DFT results

Within HSE06, the (10-11) face of Gd<sub>3</sub>ScO<sub>6</sub> (R-3, rhombohedral) (terminated by a half-occupied layer of Gd over O, from the bulk band edges) is found to have an electron affinity of 0.06 eV.
The (211) face of Ir<sub>3</sub>Si<sub>7</sub> (Im-3m, cubic) (terminated by 4 Si over 2 Si, from the bulk band edges) was studied in HSE06, where its electron affinity equals 4.32 eV.
Within r²SCAN with HSE06 band edges, Mg<sub>Ga</sub> in GaAl<sub>2</sub>N<sub>3</sub> (Cm, monoclinic) (position 2a, x/a = 0.33, y/b = 0, z/c = 0.66) (remark: further charges may be stable) is found to have a charge-state transition level (0/1-) referenced to the VBM of 0.94 eV and a charge-state transition level (0/1-) under the CBM of 3.74 eV.
Within r²SCAN+rVV10, the (001) face of K<sub>3</sub>Os(SO<sub>2</sub>)(CN)<sub>4</sub>·H<sub>2</sub>O (P-1, triclinic) (terminated by H (out of NH) over H, O, 2 K, 2 N, O, 2 C, N (out of NH) and S) is found to have a direction-averaged surface stress (tensile positive) of -0.2 N/m.
Within r²SCAN+U+rVV10, NiIBr4 (C2/c) is found to have a single-layer total magnetization of 1 μB per formula unit, a layer thickness d (between outermost atomic centres) of 5.81 Å, an interlayer spacing in the crystal of 7.80 Å and a shortest interlayer contact of 3.63 Å.
Within r²SCAN+rVV10, PbPuBr<sub>6</sub> (C2/m, monoclinic) is found to have a calculated band gap of the monolayer of 0.53 eV, a calculated smallest vertical gap between same-spin bands of the free-standing layer of 0.70 eV and a calculated monolayer band gap with spin-orbit coupling of 0.82 eV.
Within r²SCAN, the (110) face of ordered NbW<sub>0.25</sub>Mo<sub>0.75</sub> (P4/mmm, tetragonal) (terminated by Nb<sub>4</sub>WMo<sub>3</sub> over Nb<sub>4</sub>WMo<sub>3</sub>) is found to have an E<sub>surf</sub> of 2.79 J m⁻².
Within r²SCAN with HSE06 band edges, F<sub>S</sub> in AgAlSeS (Cc, monoclinic) is found to have a 0–0 transition energy for hole capture starting from charge state -1 of 1.43 eV, a lattice reorganization energy λ (h⁺ capture, initial q = -1) of 0.47 eV, an average phonon energy for hole capture in charge state -1 of 25 meV, a lower bound on the electron–phonon coupling strength (Huang–Rhys S) for hole capture at defect charge -1 of 19.3, a classical barrier for nonradiative hole capture in charge state -1 of 0.48 eV and a PL peak position for radiative hole capture by the -1 charge state of 0.95 eV.
Within r²SCAN, the (01-15) face of Ti<sub>4</sub>CN<sub>3</sub> (R-3m, rhombohedral) (terminated by a half-occupied layer of Ti over N, Ti, N, Ti and C and, on the other side, terminated by a half-occupied layer of Ti over N, Ti and C) is found to have a mean E<sub>surf</sub> of 2.10 J m⁻² and an isotropic part of the mean tensile surface stress of 1.9 N/m.
Within r²SCAN, diffusion of interstitial Ge in AlAs (F-43m, cubic) (zinc-blende, charge state +2) is found to have a migration barrier for 3D diffusion of 1.60 eV.
The (001) face of ordered Ba<sub>0.5</sub>Ca<sub>0.5</sub>O<sub>2</sub> (P-1, triclinic) (terminated by a half-occupied layer of O over Ba, from the bulk band edges) was studied in r²SCAN, where its VBM depth below vacuum equals 3.42 eV.
Within r²SCAN, the (001) face of MnFe<sub>4</sub>B<sub>2</sub>P (I4/mcm, tetragonal) (terminated by a half-occupied layer of P over 2 Fe) is found to have an E<sub>surf</sub> of 1.96 J m⁻².
The (10-10) surface of 6H-ZnSe (P63mc) (ending in half a plane of ZnSe over ZnSe, from the bulk band edges) was studied in HSE06, where its VBM depth below vacuum equals 6.38 eV. In the lab, ZnSe (F-43m) shows an ionisation energy of 6.82 eV (vacuum-cleaved surface).
Within RPA+ on r²SCAN's orbitals, F migration by the vacancy mechanism in HfSiO4 (zircon-type, on O's site, paired with a vacancy of O, charge +1) (remark: this method missed its lab check) is found to have an activation energy for 3D migration of 4.36 eV.
Within r²SCAN, the (21-34) face of ZrNb<sub>3</sub>O<sub>6</sub> (R-3, rhombohedral) (terminated by Zr<sub>0.5</sub>Nb<sub>0.5</sub>O<sub>2</sub> (out of ZrNb<sub>3</sub>O<sub>6</sub>) over Zr<sub>0.5</sub>Nb<sub>2.5</sub>O<sub>4</sub> (out of ZrNb<sub>3</sub>O<sub>6</sub>) and ZrNb<sub>3</sub>O<sub>6</sub>) is found to have a direction-averaged surface stress (tensile positive) of -0.2 N/m.
Within r²SCAN with HSE06 band edges, H<sub>i</sub> in Ca<sub>4</sub>Al<sub>6</sub>O<sub>13</sub> (I-43m, cubic) (at the allowed chemical potentials that minimize its formation energy) is found to have a formation energy at the VBM for charge state +1 of -2.07 eV, a formation energy at the VBM for charge state 0 of 1.68 eV and a formation energy at the VBM for charge state -1 of 6.08 eV.